Calculated properties

At the r2SCAN level, SiTe (R3m) shows a calculated electronic band gap of 0.00 eV. In the lab, SiTe (amorphous) shows an optical gap of 1.24 eV (mobility edge to mobility edge transition, pump-probe reflectivity).

At the HSE06 level, BiK$_3$O (Cm) shows a calculated electronic band gap of 1.24 eV.

According to PBEsol, Cu$_2$Se (P$\bar{3}$m1) has a calculated electronic band gap of 0.00 eV. Experimentally, Cu2Se (phase not stated) has a band gap of 1.4 eV.

At the HSE06 level, Al$_3$CuBaN$_4$ (P$\bar{1}$) shows a calculated electronic band gap of 2.86 eV.

At the HSE06 level, ZrTmKSe$_4$ (P$\bar{1}$) (remark: 4f levels left out) shows a calculated electronic band gap of 1.95 eV.

According to HSE06, MgGeAs$_2$ (I$\bar{4}$2d) has a calculated electronic band gap of 1.57 eV.

According to HSE06, BeZn$_3$Te$_4$ (P$\bar{4}$3m) has a calculated electronic band gap of 2.78 eV.

According to r2SCAN, ZnCu$_4$Th (P6$_3$mc) has a calculated electronic band gap of 0.00 eV.

At the HSEsol level, Sn$_{16}$Al$_{31}$CuTe$_{16}$ (P2) shows a calculated electronic band gap of 0.74 eV.

At the HSE06 level, Zn2AuRe2SbO14 (P-31c) shows a calculated electronic band gap of 3.30 eV.

At the G0W0 with spin-orbit coupling level, In$_2$SrP$_2$ (P6$_3$/mmc) shows a calculated electronic band gap of 1.12 eV.

According to r2SCAN+rVV10, Lu2BiO2 (P-3m1) has a calculated electronic band gap of 0.00 eV. Measurements on Lu2BiO2 (ThCr2Si2 type, I4/mmm) find a band gap of 0 eV (a metal, no gap).

According to HSE06, Zn3SnMo4O16 (Cm) has a calculated electronic band gap of 2.45 eV.

According to PBEsol, LaRu2Ge2 (I4/mmm) has a calculated electronic band gap of 0.00 eV.

At the r2SCANh level, Sn$_{12}$GdSr$_2$RbO$_{16}$ (P3) shows a calculated electronic band gap of 2.65 eV.

According to HSE06, MoV$_4$TiO$_9$ (P$\bar{3}$) has a calculated electronic band gap of 1.56 eV.